Simulation summary

| compound | space group | case | theory | remark | result |
|---|---|---|---|---|---|
| Ni5Ge | Cmmm | (100) surface, 7.1 Å film | GGA-PBEsol | - | density of states within about 0.2 eV of the Fermi energy 1.279 states/eV per atom; DOS spin polarization near EF -35.05 %; maximum spin magnetic moment on a single atom 0.298 μ_B |
| tetragonal HfPd₄In₃ | I4/mmm, tetragonal | - | GGA-PBEsol | - | density of states within about 0.2 eV of the Fermi energy 0.265 states/eV per atom; shear modulus (VRH average) 46.33 GPa; isotropic Young's modulus in the Voigt–Reuss–Hill (VRH) scheme 125.8 GPa; c11 232.3 GPa; c12 80.91 GPa; c13 130.0 GPa |
| TaNb8 | I4/mmm | - | GGA-PBEsol | - | density of states within about 0.2 eV of the Fermi energy 1.443 states/eV per atom; shear modulus (VRH average) 33.69 GPa; isotropic Young's modulus in the Voigt–Reuss–Hill (VRH) scheme 95.28 GPa; c11 267.0 GPa; c12 145.4 GPa; c13 142.8 GPa |
| tetragonal BaCaZn(100) surface | P4/nmm, tetragonal | 9.6 Å film | HSE | doubtful | density of states within about 0.2 eV of the Fermi energy 0.842 states/eV per atom |
| Mg₂Ag₂In | - | (100) thin film, about 8 Å thick (on the ordered crystal's own axes) | LDA (VWN) | - | density of states within about 0.2 eV of the Fermi energy 0.395 states/eV per atom |
| trigonal TiNb₃C₂P₂(112̄0) surface | P3m1, trigonal | 4.9 Å film | DFT-LDA | - | density of states within about 0.2 eV of the Fermi energy 0.515 states/eV per atom |
| tetragonal Ru₄RhAl₅(101) surface | P4/m, tetragonal | 10.8 Å film | N12 | - | density of states within about 0.2 eV of the Fermi energy 0.835 states/eV per atom |
| tetragonal La₂Mn₂O₃Se₂(100) surface | I4/mmm, tetragonal | 8.1 Å film | HSE | not the ground state | density of states within about 0.2 eV of the Fermi energy 0.071 states/eV per atom; DOS spin polarization near EF 97.79 %; maximum spin magnetic moment on a single atom 4.173 μ_B |
| tetragonal Rh₂ZnGe | P4/mmm, tetragonal | - | r2SCAN+D3(BJ)-ATM | - | density of states within about 0.2 eV of the Fermi energy 0.363 states/eV per atom; average Fermi velocity 4.777 10⁵ m/s |
| rhombohedral Sc₂PTe₂ | R3̄m, rhombohedral | two-dimensional structure, 2 layers | r2SCAN-L | - | density of states within about 0.2 eV of the Fermi energy 0.501 states/eV per atom |
| tetragonal IrPt(001) surface | I4₁/amd, tetragonal | 11.6 Å film | GGA-PBEsol | - | density of states within about 0.2 eV of the Fermi energy 1.345 states/eV per atom |
| LaRh2CoGa4 | R-3m | (11-20) surface, 10.4 Å film | GGA-PBEsol | - | density of states within about 0.2 eV of the Fermi energy 0.596 states/eV per atom |
| tetragonal Nb₅Mo₃(110) surface | P4/mmm, tetragonal | 11.3 Å film | r²SCAN | - | density of states within about 0.2 eV of the Fermi energy 0.907 states/eV per atom |
| IrBi2 | C2/m | (001) surface, 5.8 Å film | GGA-PBEsol | doubtful: the cells may differ in a second way, such as a distortion that only some of them made, so their differences needn't come from the stated change | density of states within about 0.2 eV of the Fermi energy 0.683 states/eV per atom |
| cubic ZrCu₂Zn | Fm3̄m, cubic | - | DFT-LDA | - | density of states within about 0.2 eV of the Fermi energy 0.333 states/eV per atom; average Fermi velocity 5.488 10⁵ m/s |
| monoclinic Ca₃Hf₂TaN₆(100) surface | C2/m, monoclinic | 13.9 Å film | GGA-PBEsol | - | density of states within about 0.2 eV of the Fermi energy 0.132 states/eV per atom |
| triclinic BaCu₈P₄(100) surface | P1̄, triclinic | 15.1 Å film | HISS | - | density of states within about 0.2 eV of the Fermi energy 0.216 states/eV per atom |
| cubic RuCoGaGe(110) surface | F4̄3m, cubic | 4.2 Å film | r²SCAN | - | density of states within about 0.2 eV of the Fermi energy 0.614 states/eV per atom; DOS spin polarization near EF -41.69 %; maximum spin magnetic moment on a single atom 1.427 μ_B |
| tetragonal Zr₃Fe₂Ir(110) surface | P4/mmm, tetragonal | 9.0 Å film | HSE | - | density of states within about 0.2 eV of the Fermi energy 0.413 states/eV per atom; DOS spin polarization near EF 14.59 %; maximum spin magnetic moment on a single atom 2.951 μ_B |
| rhombohedral Nb₇Ir₆(101̄1) surface | R3̄m, rhombohedral | 4.5 Å film | r²SCAN | - | density of states within about 0.2 eV of the Fermi energy 1.345 states/eV per atom |
| Ta3W2Mo | P2/m | (100) surface, 8.4 Å film | HSE | - | density of states within about 0.2 eV of the Fermi energy 0.670 states/eV per atom |
| hexagonal CrRh₃(112̄0) surface | P6̄m2, hexagonal | 5.3 Å film | r²SCAN | - | density of states within about 0.2 eV of the Fermi energy 1.463 states/eV per atom |
| Ba3Zn4Ge2 | C2/m | (010) surface, 6.6 Å film | r²SCAN | - | density of states within about 0.2 eV of the Fermi energy 0.581 states/eV per atom |
| HfAgZn | - | (101̄0) thin film, about 13 Å thick (on the ordered crystal's own axes), with Au for the outermost Ag | GGA-PBEsol | - | density of states within about 0.2 eV of the Fermi energy 0.637 states/eV per atom |